Simulation summary

According to DFT (PBEsol), Na3TeF in Pm-3m (+3.6% uniaxial strain along [111], other dimensions held) has a static relative permittivity of 12.1.
According to DFT (PBEsol), triclinic Zn<sub>4</sub>CdS<sub>3</sub>Te<sub>2</sub> in P1, #1 (remark: doubtful) has a static relative permittivity of 10.8.
At the DFT (r2SCAN) level, hexagonal cesium calcium scandium fluoride CsCaScF<sub>6</sub> in P-6, #174 shows a static relative permittivity of 11.9.
According to r2SCAN+D4, Bi2O3 in R-3c has a static relative permittivity of 47.4. When Bi2O3 (P21/c) is measured, the static permittivity is 18.2 (298 K, at 2 MHz).
According to DFT (PBEsol), rhombohedral Ti<sub>2</sub>Pd<sub>2</sub>GeSi in R3m, #160 ((0001) plane strained biaxially by -1.2%) (remark: doubtful) has a static relative permittivity of 25.5.
According to DFT (PBEsol), rhombohedral lanthanum lead tin oxide La<sub>2</sub>PbSnO<sub>6</sub> in R-3, #148 has a static relative permittivity of 26.6.
At the r2SCAN+D4 level, rhombohedral CdIn<sub>2</sub>SiO<sub>6</sub> in R3, #146 ((0001) plane strained biaxially by +2.25%) shows a static relative permittivity of 14.8.
At the DFT (r2SCAN) level, tetragonal HfTiN<sub>2</sub>O in I4mm, #107 ((110) plane strained biaxially by +0.8%) shows a static relative permittivity of 24.3.